Simulation summary

* lone sodium atom on a free-standing one-layer 1H-WSe2 membrane with one vacant Se column (two Se atoms missing): rev-vdW-DF2 on r²SCAN+rVV10 geometries (remark: not checked against measurements) energy barrier for passing through the monolayer from the landing site 5.02 eV
* β-Si3N4(0001) with 6.0 NH2 and 6.0 NH per nm², band of the symmetric Si-N stretch of NH bonded to two Si (mixed with the rock of CH3 bonded to Si; symmetric Si-C stretch of CH3 bonded to Si; one mode per cell) at the reacting site after the step N-H* + SiMe2(NMe2)2 → N-SiMe2(NMe2)* + HNMe2, 1.5 nm² cell: rev-vdW-DF2 (remark: the product may have lower forms) avg. bond length (stretching bonds) 1.731 Å
* a-InGaZnO4 (cooling rate 270 K/ps), Ga atom (bonded to 5 O at 1.84 to 2.15 Å) (the lower in coupling of 2 such), non-defective cell, melt-quench realization 3: r²SCAN with semicore states (remark: such values missed their lab check; a learned potential made the glass) ⁷¹Ga quadrupole coupling C_Q (eQV_zz/h) -17.7 MHz
* amorphous oxide of In and Ga in the atomic ratio 1:1, In atom (bonded to 5 O; 3.95 Å from the defect) at interstitial H (charge -1; as H on metal; nearest metals In at 1.8 Å, Ga at 2.3 Å, Ga at 2.9 Å, In at 3.0 Å and Ga at 3.2 Å): HSE06 on r²SCAN geometries (remark: such values missed their lab check, which had only other elements; a learned potential made the glass; usually not the lowest form at this charge) ¹¹⁵In nuclear quadrupole coupling constant (C_Q) 191 MHz
* the aqueous conversion of [Ce(HO2)2(OH)(H2O)4] (roughly square antiprismatic, doublet, ligand bound by 2 O and 1 OH, protonated at O and coordinated O) to [Ce(HO2)2(OH)(H2O)2] (pentagonal bipyramidal, doublet, ligand bound by 2 O and 2 OH, protonated at coordinated O ×2), balanced by liquid water; ligand, in any protonation state: peroxide: PBE0-D3(BJ)/SMD//B3LYP-D4 with no outer waters (remark: not checked against measurements) ΔG°(25 °C) -29.0 kJ/mol
* gaseous AlMe2(O2CH): PBE0-D3(BJ) coordination bond length Al-C, central atom to ligand 1.944 Å, coordination bond length Al-O, central atom to ligand 1.936 Å, central Al atomic charge from intrinsic atomic orbitals 1.27 e, q_Bader(Al), central atom 2.39 e
* Σ5 (210)[001] symmetric tilt grain boundary in bcc Nb: RPBE (remark: not checked against measurements) W_sep 3.04 J/m^2
* peroxide-type STH defect (q = +2) in a-InGaZnO (In/Ga/Zn = 2/1/2), within a few Å of a VBM O site, initial bond lengths: O–In 2.02 and 2.08 Å, O–Zn 2.14 Å: r²SCAN (remark: a learned potential made the glass; not checked against measurements, and a related check on crystals missed; one site in one model; includes a lasting rearrangement of the glass; the holes would rather be in the valence band) trap depth E_c − E_t (+2/0) 1.26 eV, trap level E_t − E_v (+2/0) -0.10 eV
* beta-gallium sesquioxide, interstitial H atom adjacent to an O monovacancy, 3-fold Ga-coordinated O site, mean distance 1.91 Å, total magnetic moment 1 μB for q = +2 and 0 μB for q = +1, metastable configuration for q = +2: HSE06 (remark: one charge is never the lowest (negative U); the pair isn't bound at some charges; such values missed their lab check) ħΩ (charge +2, +2/+1 configuration coordinate) 35 meV, lattice relaxation energy in charge state +1, starting from the relaxed structure of charge state +2 1.45 eV, Huang–Rhys factor in charge state +1, starting from the geometry of charge state +2 34, ħΩ (charge +1, +2/+1 configuration coordinate) 38 meV, emission bandwidth at 0 K for electron capture by a center of charge +2 0.68 eV
* gas-phase dissociative electron attachment e⁻ + dmp → (CH3)2NCH2CH2CH⁻ + H, parent molecule: 3-dimethylaminopropyl radical: B2GP-PLYP-D3(BJ)//ωB97X-D3(BJ) (remark: not checked against measurements) reaction threshold energy from thermochemistry at 0 K 4.00 eV
* an isolated pair of neutral Se and Pt atoms, lowest electronic state found, classical scattering by the repulsive part of the potential, by centre-of-mass energy: scalar-relativistic LDA (remark: not checked against measurements) σ_MT(E = 100 eV) 4.69 Å², σ_MT(E = 300 eV) 3.14 Å², σ_MT(E = 1000 eV) 1.80 Å², σ_MT(E = 3000 eV) 0.997 Å²
* the reaction Mo(HI)(NH)I2* → Mo(NH)I2* + HI* on Mo/N-terminated β-Mo2N(001): harmonic transition-state theory on r²SCAN+rVV10//rev-vdW-DF2 (remark: the same calculation in rev-vdW-DF2 missed its lab check on barriers; a bond is so stretched that an adsorbate may be little more than its pieces; the program warned about an electronic state; the path may not begin at the reactant's pose; only an estimate, as no saddle converged) lg(k_fwd/s⁻¹) at 200 °C 11.0, lg(k_fwd/s⁻¹) at 300 °C 11.3, lg(k_fwd/s⁻¹) at 400 °C 11.5
* antipolar o-ZrO2 (Pbca) with 12.5% Er cation substitution compensated by 3.12% vacancies on the O sublattice, zero pressure, one Zr28Er4O62 SQS: r²SCAN+rVV10 (remark: not checked against measurements; a more distorted form of the stress-free polar phase is lower) energy relative to the polar orthorhombic Pca2_1 phase -19.0 meV per formula unit
* Si-terminated bare CoSi2(111) surface (outermost trilayer Si-Co-Si), surface Co atom (bonded to 7 Si, and to Sn of the adsorbate; 0.3 Å below the adsorbate-free surface's top heavy atom) beside intact adsorbed Sn(NMe2)4, coverage 0.91 × 10¹⁴ cm⁻²: r²SCAN+rVV10 (remark: partly dissociated, with a bond stretched by over 18%; at best metastable, as a reacted form is lower) minimum Co–Si bond length 2.31 Å, largest bond length d(Co–Si) 2.52 Å, substrate–adsorbate bond distance d(Co–Sn) 2.59 Å
* solid C6H20N4Si (SMILES CN(C)N[Si](C)(C)NN(C)C), molecular crystal, space group P-1, 2 formula units per primitive cell: r²SCAN-D4//rev-vdW-DF2 (remark: the same calculation in rev-vdW-DF2 missed its lab check on differences between like compounds; melting and decomposition are ignored; a very soft mode may overstate the entropy and pressure) log10 vapour pressure (Pa) at -25 °C 1.0, log10 vapour pressure (Pa) at 25 °C 3.9, log10 vapour pressure (Pa) at 75 °C 5.9, temperature at which the vapour pressure of the solid reaches 1 Torr 265 K
* fluorine adatom on silicon (111) whose top-layer atoms each carry one chlorine atom, coverage of 0.87 × 10¹⁴ cm⁻²: r²SCAN+rVV10 (remark: a bond of the surface opens) deformation energy of the surface 2.25 eV, interaction energy between the distorted adsorbate and distorted surface -5.17 eV, nonlocal dispersion contribution to the adsorption energy -0.11 eV, ΔE_ZPE on adsorption 0.07 eV, highest harmonic ν̃ of the adsorbate 788 1/cm
* antiparallel bilayer of BN in Ab Ba stacking, registry given bottom first, anions in caps: optB86b-vdW (remark: not checked against measurements) interlayer shear mode of rigid layers 34.2 1/cm, wavenumber of the rigid-layer breathing mode 87.4 1/cm
* Al5W in P6322, averaged over orientations, single crystal with fully diffuse surfaces: PBEsol + a Boltzmann size-effect model (remark: not checked against measurements; its bulk resistivity comes from a calculation that missed its lab check) 295 K resistivity of a 5 nm-thick film 33.6 μΩ cm, 295 K resistivity of a 10 nm-thick film 23.3 μΩ cm, 295 K resistivity of a 20 nm-thick film 17.5 μΩ cm, 295 K resistivity of a 50 nm-thick film 13.8 μΩ cm
* a single Ir adatom on one layer of pseudomorphic Ru on Ir(111): r²SCAN+rVV10 (remark: the added element's arrangement is assumed) energy in the hcp hollow less that in the fcc hollow -0.259 eV
* a-InGaZnO (In:Ga:Zn = 1:1:4), O atom (bonded to 1 Ga and 2 Zn; 2.70 Å from the defect) at interstitial H (charge -1; as H on metal; nearest metals Zn at 1.7 Å, Zn at 1.7 Å, In at 2.8 Å, Ga at 3.0 Å and Zn at 3.4 Å): r²SCAN (remark: not checked against measurements; a learned potential made the glass; usually not the lowest form at this charge; without the cell's charged background, about 0.2 eV higher per unit of positive charge; with the core hole its sign may differ) O 1s binding energy shift in the initial-state approximation, relative to the O mean in the pristine film -0.08 eV, ΔE_B(O 1s, initial state) with respect to the same site in the defect-free cell -0.11 eV
* gas-phase dissociative electron attachment e⁻ + SnCl3(OPh) → SnCl3⁻ + OPh: PBE0-D3(BJ)//ωB97X-D3(BJ) (remark: not checked against measurements) reaction threshold energy from thermochemistry at 0 K -1.82 eV
* a-InGaZnO (In:Ga:Zn = 3:1:1), O atom (bonded to 2 In and 2 Zn; 2.70 Å from the defect) at an O vacancy (charge +2; the missing O was bonded to 2 In and 1 Zn; nearest metals In at 2.6 Å, In at 2.6 Å, Zn at 2.9 Å, Ga at 3.1 Å and In at 3.5 Å): LAK on r²SCAN geometries (remark: such values missed their lab check; a learned potential made the glass; includes a lasting rearrangement of the glass) NQCC C_Q for ¹⁷O 2.76 MHz
* hydroxylated monoclinic HfO2(-111), with 2.3 terminal OH and 2.3 bridging OH per nm², N atom (in C6H15HfN2; bonded to 2 C and Hf, and to Hf of the surface; N-C 1.47 to 1.49 Å, N-Hf 2.16 Å, N-surface Hf 2.49 Å) of the adsorbed product of the step O-Hf(NEtMe)3* → O-Hf(NEtMe)(NMeCHMe)* + HNEtMe (earlier: Hf(NEtMe)4 binds at O-H and loses NEtMe as HNEtMe), coverage 0.76 per nm²: r²SCAN ΔSCF on r²SCAN+rVV10 geometries (remark: its lab check passed, but had no case like this; the product may have lower forms) N 1s core-level binding energy (CLBE, from the surface's pre-adsorption vacuum level, aligned to one measured peak) 403.25 eV
* Si at the coincidence interface of Rh(111) with O-terminated α-quartz SiO2(0001), one solute atom per 0.81 nm², matched at 13:4 surface cells, rotated by 13.9°, SiO2 strained by -1.5% and -1.5%: RPBE (remark: the same calculation in r2SCAN missed its lab check; an idealized interface, with no sites tried inside the SiO2; a lower, rearranged form isn't counted; the fracture surfaces are metastable; the bare oxygen-rich face may have a lower form) free-surface minus interface segregation energy per solute atom (Rice-Wang, negative = embrittling), with the solute on the Rh fracture surface 0.23 eV
* the reaction hfac* + NH3* → Hhfac* + NH2* on Ru(0001), Hhfac: hexafluoroacetylacetone (enol), hfac: hexafluoroacetylacetonate: optB88-vdW//rev-vdW-DF2 (remark: the same calculation in rev-vdW-DF2 missed its lab check; a lower minimum lies just before the saddle) energy barrier measured from the isolated adsorbed reactants 0.84 eV
* dried amorphous SiO2, with strained, exposed Si and 1.4 free OH per nm², C atom (in C6H18MoN3; bonded to 3 H and N; one of 6 alike) of reacted Mo(NMe2)4 (split into C6H18MoN3 (on O) and C2H6N (on Si)), coverage 0.69 per nm²: r²SCAN ΔSCF on r²SCAN+rVV10 geometries (remark: its lab check passed, but had no case like this; one small patch, and a learned potential made the glass; the surface is metastable, as it has a lower form; other products may be lower) C 1s core-level binding energy (CLBE, from the surface's pre-adsorption vacuum level, aligned to one measured peak) 290.51 eV
* a bilayer of α-In2Se3 (fourfold side down) on α-In2Se3 (fourfold side up) in AcBbA CbBaC stacking, sites lettered from the bottom, anions in capitals: optB86b-vdW (remark: not checked against measurements) valence band edge referenced to the upper vacuum level -6.435 eV, CBM vs. vacuum (top surface) -5.957 eV
* wurtzite ZnS containing 16.7 at.% calcium relative to total cations, zero pressure, one Zn40Ca8S48 SQS: r²SCAN+rVV10 average Bader charge per Zn atom 0.97 e, average Bader charge per Ca atom 1.51 e, average Bader charge per S atom -1.06 e
* wurtzite Al0.67Sc0.33N containing 12.5 at.% lutetium relative to total cations, zero pressure, one Al26Sc16Lu6N48 SQS: r²SCAN static dielectric constant perpendicular to c at fixed strain 10.02, ε_33^S (static) 14.71
* reaction AlH2* + CuCl* → AlH2Cl* + Cu* on the Al-terminated θ-CuAl2(001) surface: optB88-vdW//rev-vdW-DF2 (remark: the same calculation in rev-vdW-DF2 missed its lab check; the saddle is only one stage's, and another may be higher; a lower minimum lies just before the saddle; DFT didn't follow the whole path) energy barrier measured from the isolated adsorbed reactants 0.34 eV
* ruthenium monoaluminide in Pm-3m, W atom occupying an Al lattice site: RPBE (remark: not checked against measurements) formation energy relative to the most stable W site in the extreme Ru-rich limit, where a native defect has zero formation energy 0.00 eV, formation energy relative to the most stable W site in the extreme Al-rich limit, where a native defect has zero formation energy 0.00 eV, formation energy relative to the most stable W site, at the midpoint of the chemical potential range 0.00 eV
* H interstitial at Si3N4/polar Al0.25Ga0.75N interfaces, z = 5.8 Å into the Al0.25Ga0.75N from interface 2, Al0.25Ga0.75N N face (000-1) against Si3N4, coordination 1 N (q = +1) and 3 Al (q = -1): r²SCAN (remark: one site in one model; a metastable level in HSE06; the H stays a proton, with its electrons on the stack's own atoms; its depth differs with its charge; the same calculation in HSE06 missed its lab check) trap energy E_T − E_V for the 0/-1 transition, with respect to the Al0.25Ga0.75N valence band 1.33 eV